{"formula": "NaIrS2", "sg": "P-3m1, trigonal", "xc": "PBEsol", "formation enthalpy [eV/atom]": -0.74}